According to DFT (r2SCAN), the SrIrGe3 (100) surface in I4mm (11.1 Å thick film) has a work function of 3.95 eV.
At the DFT (r2SCAN) level, neutral interstitial In in Sc6InS4 in P21/m (calculated in a cell of 44 atoms) shows a largest shift of a host atom of 1.206 Å.
At the hybrid DFT (HSE06) level, Cu substituting for Co in Y2CoZn in Fm-3m (1 in 8) shows a substitution energy of -1.08 eV.
At the hybrid DFT (HSE06) level, a neutral Pt vacancy in PtNi4 in I4/m (calculated in a cell of 30 atoms) (remark: doubtful: the cells may be in different spin or electronic states, so their differences needn't come from the stated change) shows a density of states within about 0.4 eV of the Fermi level of 0.316 states/eV per atom, a spin polarisation near the Fermi level of -35.91 %, a net spin moment of the cell of 23.77 μB and a largest spin moment on one atom of 1.111 μB.